Computed values

r2SCAN+U+rVV10 predicts that CuFeIn$_{2}$O$_{5}$ (space group P$\bar{6}$m2) has a G-modulus of 46 GPa and a Young's modulus of 126 GPa.

r2SCAN+rVV10 gives Ag3As2 (space group Pbcm) a formation energy of 0.0 eV/atom.

r2SCAN+rVV10 predicts that Hg$_{3}$(SO$_{4}$)S$_{2}$ (space group Cmc2$_{1}$) has a crystallographic density D$_{x}$ of 7.02 g cm⁻³ and a cohesive energy (E$_{coh}$) of 3.16 eV/atom.

r²SCAN gives Ba2CrRuO6 (space group R-3m) a cell volume per atom of 14 Å^3/atom.